{"compound": "CaSeO4", "space_group": "Imma", "method": "r2SCAN", "incompressibility [GPa]": 53}
{"compound": "LaThCo4B4", "space_group": "P4/mmm", "method": "r2SCAN, Reuss's bound at 300 K", "r2SCAN-calculated K_Reuss at 300 K [GPa]": 151.3}